{"formula": "short-circuited Fe/BaTiO3/Fe heterostructure (tetragonal P4mm film, all layers (001)-oriented)", "case": "17 cation layers, TiO2-terminated, bcc Fe strained to match the film, abrupt interfaces, single domain", "xc": "LDA on r²SCAN+rVV10 geometries", "remark": "the same calculation in HSE06 missed its lab check; carriers spilled into the film in r2SCAN+rVV10, so barriers and fields reflect a pinned band edge, not the interface", "electron injection barrier at the electrode from which the polarization points away [eV]": 0.05, "electron barrier Φ_e at the interface with positive bound polarization charge [eV]": -0.22, "hole barrier height for polarization directed away from the interface [eV]": 1.72, "hole Schottky barrier height with polarization pointing toward the interface [eV]": 2.00}
{"formula": "MFM capacitor at V = 0 (film: Pca21 Hf0.5Zr0.5O2 (001), both electrodes: W (110))", "case": "8 cation planes thick, ordered alloy, bcc W strained to fit the film, abrupt single-domain model, polarization counted from cubic fluorite, with 1/6 O removed for each outermost cation at its top interface, polarized away from the top interface", "xc": "TASK on r²SCAN+rVV10 geometries", "remark": "the same calculation in HSE06 missed its lab check", "electron injection barrier at the electrode from which the polarization points away [eV]": 1.89, "electron barrier Φ_e at the interface with positive bound polarization charge [eV]": 2.27, "hole barrier height for polarization directed away from the interface [eV]": 3.47, "hole Schottky barrier height with polarization pointing toward the interface [eV]": 3.08}
{"formula": "a shorted capacitor of polar (Pca21) Hf0.5Zr0.5O2 (001) between C-ended TaC(111) electrodes", "case": "8 cation planes thick, ordered alloy, rock-salt TaC strained to fit the film, single domain, polarization counted from cubic fluorite", "xc": "TASK on r²SCAN+rVV10 geometries", "remark": "the same calculation in HSE06 missed its lab check; an electrode reconstructed; an interface reacted", "electron injection barrier at the electrode from which the polarization points away [eV]": 2.59, "electron barrier Φ_e at the interface with positive bound polarization charge [eV]": 2.79, "hole barrier height for polarization directed away from the interface [eV]": 2.81, "hole Schottky barrier height with polarization pointing toward the interface [eV]": 2.61}
{"formula": "MFM capacitor at V = 0 (film: Pca21 Hf0.5Zr0.5O2 (001), both electrodes: Mo (110))", "case": "8 cation planes thick, ordered alloy, bcc Mo strained to fit the film, abrupt single-domain model, polarization counted from cubic fluorite, with W in place of all the outermost cations and 1 O added for each outermost cation at its top interface, polarized toward the top interface", "xc": "spin-polarized r²SCAN+rVV10 on geometries relaxed without spin", "remark": "the same calculation in HSE06 missed its lab check", "electron injection barrier at the electrode from which the polarization points away [eV]": 1.65, "electron barrier Φ_e at the interface with positive bound polarization charge [eV]": 1.41, "hole barrier height for polarization directed away from the interface [eV]": 2.96, "hole Schottky barrier height with polarization pointing toward the interface [eV]": 3.20}
{"formula": "MFM capacitor at V = 0 (film: Pca21 Hf0.5Zr0.5O2 (111), both electrodes: Ru (0001))", "case": "6 cation planes thick, ordered alloy, at +1% biaxial strain, hcp Ru strained to fit the film, abrupt single-domain model, polarization counted from cubic fluorite", "xc": "RPBE on r²SCAN+rVV10 geometries", "remark": "the same calculation in HSE06 missed its lab check", "electron injection barrier at the electrode from which the polarization points away [eV]": 1.63, "electron barrier Φ_e at the interface with positive bound polarization charge [eV]": 1.81, "hole barrier height for polarization directed away from the interface [eV]": 2.47, "hole Schottky barrier height with polarization pointing toward the interface [eV]": 2.29}
{"formula": "short-circuited metal-ferroelectric-metal capacitor of P4mm BaTiO3(001) with SrO-terminated SrRuO3(001) as the metal", "case": "t_FE = 17 cation layers, TiO2-terminated, cubic perovskite SrRuO3 strained to the FE lattice, sharp interfaces, single domain", "xc": "TASK on r²SCAN+rVV10 geometries", "remark": "the same calculation in HSE06 missed its lab check", "electron injection barrier at the electrode from which the polarization points away [eV]": 1.31, "electron barrier Φ_e at the interface with positive bound polarization charge [eV]": 0.52, "hole barrier height for polarization directed away from the interface [eV]": 1.29, "hole Schottky barrier height with polarization pointing toward the interface [eV]": 2.09}
{"formula": "LaNiO3(001)/wz-AlN(0001)/LaNiO3(001) heterostructure in short circuit with NiO2 electrode termination at both interfaces", "case": "8 cation planes thick, cubic perovskite LaNiO3 strained to fit the film, single domain", "xc": "HSE06 band edges on the r²SCAN+rVV10 line-up", "remark": "this method missed its lab check; an electrode reconstructed; an interface reacted; sensitive to spin", "electron injection barrier at the electrode from which the polarization points away [eV]": 3.38, "electron barrier Φ_e at the interface with positive bound polarization charge [eV]": 3.51, "hole barrier height for polarization directed away from the interface [eV]": 2.30, "hole Schottky barrier height with polarization pointing toward the interface [eV]": 2.17}
{"formula": "(001)-oriented polar orthorhombic Hf0.5Zr0.5O2 (space group Pca2_1) between short-circuited titanium-terminated TiN(111) electrodes", "case": "8 cation layers thick, ordered alloy, rock-salt TiN strained to match the film, abrupt interfaces, single domain, polarization referenced to cubic fluorite, 1/2 extra O per outermost cation at the top interface, polarization pointing toward that interface", "xc": "HSE06 band edges on the r²SCAN+rVV10 line-up", "remark": "this method missed its lab check", "electron injection barrier at the electrode from which the polarization points away [eV]": 1.31, "electron barrier Φ_e at the interface with positive bound polarization charge [eV]": 0.86, "hole barrier height for polarization directed away from the interface [eV]": 4.46, "hole Schottky barrier height with polarization pointing toward the interface [eV]": 4.91}
{"formula": "wurtzite AlN(0001) capacitor with short-circuited Rh(110) electrodes", "case": "8 cation planes in the film, lattice mismatch taken up by straining the fcc rhodium, sharp-interface monodomain model", "xc": "r²SCAN+rVV10", "remark": "the same calculation in HSE06 missed its lab check", "electron injection barrier at the electrode from which the polarization points away [eV]": 3.59, "electron barrier Φ_e at the interface with positive bound polarization charge [eV]": 2.53, "hole barrier height for polarization directed away from the interface [eV]": 1.30, "hole Schottky barrier height with polarization pointing toward the interface [eV]": 2.36}
{"formula": "shorted capacitor of polar (Pca21) Hf0.5Zr0.5O2 (001) on W(110) and under Mo(110)", "case": "8 cation planes thick, ordered alloy, bcc W and bcc Mo strained to fit the film, abrupt single-domain model, polarization counted from cubic fluorite, polarized toward the top interface", "xc": "r²SCAN+rVV10", "remark": "the same calculation in HSE06 missed its lab check", "electron injection barrier at the electrode from which the polarization points away [eV]": 1.55, "electron barrier Φ_e at the interface with positive bound polarization charge [eV]": 1.43, "hole barrier height for polarization directed away from the interface [eV]": 3.06, "hole Schottky barrier height with polarization pointing toward the interface [eV]": 3.18}
{"formula": "a shorted capacitor of tetragonal (P4mm) PbTiO3 (001) between TiN(001) electrodes", "case": "17 cation planes thick, ending in PbO, rock-salt TiN strained to fit the film, abrupt single-domain model", "xc": "RPBE on r²SCAN+rVV10 geometries", "remark": "the same calculation in HSE06 missed its lab check; the electrode is strained by up to 8.1%; carriers spilled into the film in r2SCAN+rVV10, so barriers and fields reflect a pinned band edge, not the interface", "electron injection barrier at the electrode from which the polarization points away [eV]": -0.11, "electron barrier Φ_e at the interface with positive bound polarization charge [eV]": -0.06, "hole barrier height for polarization directed away from the interface [eV]": 1.89, "hole Schottky barrier height with polarization pointing toward the interface [eV]": 1.84}
{"formula": "short-circuited Ir/PbTiO3/Ir heterostructure (tetragonal P4mm film, all layers (001)-oriented)", "case": "17 cation planes thick, ending in TiO2, fcc Ir strained to fit the film, abrupt single-domain model", "xc": "HSE06 band edges on the r²SCAN+rVV10 line-up", "remark": "this method missed its lab check; carriers spilled into the film in r2SCAN+rVV10, so barriers and fields reflect a pinned band edge, not the interface", "electron injection barrier at the electrode from which the polarization points away [eV]": 0.96, "electron barrier Φ_e at the interface with positive bound polarization charge [eV]": 0.08, "hole barrier height for polarization directed away from the interface [eV]": 1.93, "hole Schottky barrier height with polarization pointing toward the interface [eV]": 2.81}
{"formula": "short-circuited metal-ferroelectric-metal capacitor of P4mm KNbO3(001) with MoO2-terminated SrMoO3(001) as the metal", "case": "t_FE = 17 cation layers, KO-terminated, cubic perovskite SrMoO3 strained to the FE lattice, sharp interfaces, single domain", "xc": "LDA on r²SCAN+rVV10 geometries", "remark": "the same calculation in HSE06 missed its lab check; sensitive to the k-mesh; carriers spilled into the film in r2SCAN+rVV10, so barriers and fields reflect a pinned band edge, not the interface", "electron injection barrier at the electrode from which the polarization points away [eV]": -0.04, "electron barrier Φ_e at the interface with positive bound polarization charge [eV]": -0.44, "hole barrier height for polarization directed away from the interface [eV]": 1.56, "hole Schottky barrier height with polarization pointing toward the interface [eV]": 1.96}
{"formula": "a shorted capacitor of tetragonal (P4mm) BaTiO3 (001) between Pt(001) electrodes", "case": "17 cation planes thick, ending in TiO2, at -2% biaxial strain, fcc Pt strained to fit the film, abrupt single-domain model", "xc": "RPBE on r²SCAN+rVV10 geometries", "remark": "the same calculation in HSE06 missed its lab check; sensitive to the k-mesh; carriers spilled into the film in r2SCAN+rVV10, so barriers and fields reflect a pinned band edge, not the interface", "electron injection barrier at the electrode from which the polarization points away [eV]": 0.43, "electron barrier Φ_e at the interface with positive bound polarization charge [eV]": -0.26, "hole barrier height for polarization directed away from the interface [eV]": 1.51, "hole Schottky barrier height with polarization pointing toward the interface [eV]": 2.21}
{"formula": "short-circuited NiSi2/o-ZrO2/NiSi2 heterostructure (polar Pca2_1 phase, Si-terminated electrodes, all layers (111)-oriented)", "case": "6 cation planes in the film, lattice mismatch taken up by straining the CaF2-type NiSi2, sharp-interface monodomain model, polarization relative to the cubic fluorite parent", "xc": "PBEsol with a finer k-mesh on r²SCAN+rVV10 geometries", "remark": "the same calculation in HSE06 missed its lab check; the electrode is strained by up to 5.6%", "electron injection barrier at the electrode from which the polarization points away [eV]": 0.66, "electron barrier Φ_e at the interface with positive bound polarization charge [eV]": 0.98, "hole barrier height for polarization directed away from the interface [eV]": 3.18, "hole Schottky barrier height with polarization pointing toward the interface [eV]": 2.86}
{"formula": "a shorted capacitor of wurtzite GaN (0001) between Hf(0001) electrodes", "case": "8 cation planes thick, hcp Hf strained to fit the film, single domain", "xc": "LDA on r²SCAN+rVV10 geometries", "remark": "the same calculation in HSE06 missed its lab check; an interface reacted; in GaN, electron barriers came out too high and hole barriers too low", "electron injection barrier at the electrode from which the polarization points away [eV]": 0.33, "electron barrier Φ_e at the interface with positive bound polarization charge [eV]": 1.46, "hole barrier height for polarization directed away from the interface [eV]": 1.61, "hole Schottky barrier height with polarization pointing toward the interface [eV]": 0.48}
{"formula": "short-circuited WSi2/o-Hf0.5Zr0.5O2/WSi2 heterostructure (polar Pca2_1 phase, Si-terminated electrodes, all layers (001)-oriented)", "case": "8 cation planes thick, ordered alloy, tetragonal WSi2 strained to fit the film, abrupt single-domain model, polarization counted from cubic fluorite", "xc": "TASK on r²SCAN+rVV10 geometries", "remark": "the same calculation in HSE06 missed its lab check", "electron injection barrier at the electrode from which the polarization points away [eV]": 1.87, "electron barrier Φ_e at the interface with positive bound polarization charge [eV]": 2.59, "hole barrier height for polarization directed away from the interface [eV]": 3.49, "hole Schottky barrier height with polarization pointing toward the interface [eV]": 2.77}
{"formula": "a shorted capacitor of wurtzite GaN (0001) between N-ended WN(0001) electrodes", "case": "8 cation planes thick, NiAs-type WN strained to fit the film, abrupt single-domain model", "xc": "HSE06 band edges on the r²SCAN+rVV10 line-up", "remark": "this method missed its lab check; an electrode reconstructed; in GaN, electron barriers came out too high and hole barriers too low", "electron injection barrier at the electrode from which the polarization points away [eV]": 1.95, "electron barrier Φ_e at the interface with positive bound polarization charge [eV]": 2.03, "hole barrier height for polarization directed away from the interface [eV]": 1.32, "hole Schottky barrier height with polarization pointing toward the interface [eV]": 1.24}
{"formula": "a shorted capacitor of wurtzite Al0.67Sc0.33N (0001) between Ti-ended TiN(111) electrodes", "case": "8 cation planes thick, ordered alloy with zigzag chains of the rarer cation, rock-salt TiN strained to fit the film, abrupt single-domain model, with 1 N added for each outermost cation at its top interface, polarized toward the top interface", "xc": "TASK on r²SCAN+rVV10 geometries", "remark": "the same calculation in HSE06 missed its lab check; the electrode is strained by up to 5.6%", "electron injection barrier at the electrode from which the polarization points away [eV]": 0.91, "electron barrier Φ_e at the interface with positive bound polarization charge [eV]": 2.46, "hole barrier height for polarization directed away from the interface [eV]": 3.11, "hole Schottky barrier height with polarization pointing toward the interface [eV]": 1.56}
{"formula": "a shorted capacitor of wurtzite Al0.67Sc0.33N (0001) between Al-ended RuAl(001) electrodes", "case": "8 cation planes thick, ordered alloy with zigzag chains of the rarer cation, CsCl-type RuAl strained to fit the film, abrupt single-domain model", "xc": "LDA on r²SCAN+rVV10 geometries", "remark": "the same calculation in HSE06 missed its lab check; the electrode is strained by up to 5.5%", "electron injection barrier at the electrode from which the polarization points away [eV]": 0.48, "electron barrier Φ_e at the interface with positive bound polarization charge [eV]": 0.56, "hole barrier height for polarization directed away from the interface [eV]": 2.28, "hole Schottky barrier height with polarization pointing toward the interface [eV]": 2.21}
{"formula": "MFM capacitor at V = 0 (film: Pca21 Hf0.5Zr0.5O2 (001), both electrodes: Ni (110))", "case": "8-cation-layer film, cation-ordered, fcc Ni electrodes strained to the film's lattice, monodomain, sharp interfaces, polarization referenced to the cubic fluorite phase", "xc": "RPBE on r²SCAN+rVV10 geometries", "remark": "the same calculation in HSE06 missed its lab check", "electron injection barrier at the electrode from which the polarization points away [eV]": 1.70, "electron barrier Φ_e at the interface with positive bound polarization charge [eV]": 2.25, "hole barrier height for polarization directed away from the interface [eV]": 2.47, "hole Schottky barrier height with polarization pointing toward the interface [eV]": 1.92}
{"formula": "metal–ferroelectric–metal stack (P4mm BaTiO3 (001) film, RhAl (001) electrodes with Rh termination, short-circuited)", "case": "ferroelectric thickness 17 cation layers, TiO2 terminal planes, CsCl-structure RhAl contacts strained to match the film, ideally abrupt interfaces, one domain", "xc": "HSE06 band edges on the r²SCAN+rVV10 line-up", "remark": "this method missed its lab check; the electrode is strained by up to 5.7%; carriers spilled into the film in r2SCAN+rVV10, so barriers and fields reflect a pinned band edge, not the interface", "electron injection barrier at the electrode from which the polarization points away [eV]": 0.64, "electron barrier Φ_e at the interface with positive bound polarization charge [eV]": 0.13, "hole barrier height for polarization directed away from the interface [eV]": 2.68, "hole Schottky barrier height with polarization pointing toward the interface [eV]": 3.19}
{"formula": "short-circuited Ir/BaTiO3/Ir heterostructure (tetragonal P4mm film, all layers (001)-oriented)", "case": "16 cation planes thick, ending in TiO2 below and BaO above, fcc Ir strained to fit the film, abrupt single-domain model, polarized away from the top interface", "xc": "r²SCAN+rVV10", "remark": "the same calculation in HSE06 missed its lab check; carriers spilled into the film in r2SCAN+rVV10, so barriers and fields reflect a pinned band edge, not the interface", "electron injection barrier at the electrode from which the polarization points away [eV]": -0.07, "electron barrier Φ_e at the interface with positive bound polarization charge [eV]": -0.23, "hole barrier height for polarization directed away from the interface [eV]": 2.29, "hole Schottky barrier height with polarization pointing toward the interface [eV]": 2.44}
{"formula": "a shorted capacitor of wurtzite Al0.67Sc0.33N (0001) between Pt(111) electrodes", "case": "8 cation planes thick, ordered alloy with zigzag chains of the rarer cation, fcc Pt strained to fit the film, abrupt single-domain model, with Mg in place of all the outermost cations at its top interface, polarized away from the top interface", "xc": "PBEsol with a finer k-mesh on r²SCAN+rVV10 geometries", "remark": "the same calculation in HSE06 missed its lab check", "electron injection barrier at the electrode from which the polarization points away [eV]": 1.78, "electron barrier Φ_e at the interface with positive bound polarization charge [eV]": 1.77, "hole barrier height for polarization directed away from the interface [eV]": 1.00, "hole Schottky barrier height with polarization pointing toward the interface [eV]": 1.01}